DFT results

Task: estimate the RPBE on r2SCAN geometries result for an additional platinum atom in the amorphous MoN matrix (initial guess: largest voids, structure relaxed, mean across sites) (remark: the same calculation in r2SCAN missed its lab check; a learned potential made the glass; an estimate, as the glass settled further at some sites; other atoms move most in some hops; single hops understate the barrier to diffusion).
Answer: solution energy at the easiest hop's saddle (against bulk Pt) 2.39 eV

Task: estimate the PBEsol on r2SCAN geometries result for an additional platinum atom in the amorphous Ru50Ti50 matrix (initial guess: largest voids, structure relaxed, mean across sites) (remark: not checked against measurements; a learned potential made the glass).
Answer: solution energy at the easiest hop's saddle (against bulk Pt) 0.32 eV

Task: estimate the RPBE on r2SCAN geometries result for an additional gold atom in the amorphous Ta2N matrix (initial guess: largest voids, structure relaxed, mean across sites) (remark: the same calculation in r2SCAN missed its lab check; a learned potential made the glass; other atoms move most in some hops; an estimate, as the glass settled further at some sites; some hops don't start from their lowest state; single hops understate the barrier to diffusion).
Answer: solution energy at the easiest hop's saddle (against bulk Au) 2.20 eV

Q: What does PBEsol on r2SCAN geometries give for an additional antimony atom in the amorphous Ta50Si20N30 matrix (initial guess: largest voids, structure relaxed, mean across sites) (remark: the same calculation in r2SCAN missed its lab check; a learned potential made the glass; an estimate, as the glass settled further at some sites; other atoms move most in some hops; single hops understate the barrier to diffusion)?
A: The solution energy at the easiest hop's saddle (against bulk Sb) is 3.42 eV.

Task: estimate the RPBE on r2SCAN geometries result for an additional antimony atom in the amorphous Ni50Ta50 matrix (initial guess: largest voids, structure relaxed, mean across sites) (remark: not checked against measurements; a learned potential made the glass; other atoms move most in some hops).
Answer: solution energy at the easiest hop's saddle (against bulk Sb) 2.44 eV

Q: What does PBEsol on r2SCAN geometries give for an additional tungsten atom in the amorphous Cu50Zr50 matrix (initial guess: largest voids, structure relaxed, mean across sites) (remark: not checked against measurements; a learned potential made the glass; other atoms move most in some hops)?
A: The solution energy at the easiest hop's saddle (against bulk W) is 2.12 eV.

Q: What does r²SCAN give for an additional zirconium atom in the amorphous NbN matrix (initial guess: largest voids, structure relaxed, mean across sites) (remark: this method missed its lab check; a learned potential made the glass; an estimate, as the glass settled further at some sites; other atoms move most in some hops; single hops understate the barrier to diffusion)?
A: The solution energy at the easiest hop's saddle (against bulk Zr) is 1.01 eV.

Q: What does r²SCAN give for an additional yttrium atom in the amorphous Ru80P20 matrix (initial guess: largest voids, structure relaxed, mean across sites) (remark: not checked against measurements; a learned potential made the glass; some hops end in hardly any well)?
A: The solution energy at the easiest hop's saddle (against bulk Y) is 1.58 eV.